MgAl$_7$ in No. 166
functional: TPSS
density of states within about 0.4 eV of the Fermi energy: 0.367 states/eV per atom

Ga$_4$Al$_2$SbP$_2$N$_3$ in No. 6
functional: r²SCAN
density of states within about 0.4 eV of the Fermi energy: 0.140 states/eV per atom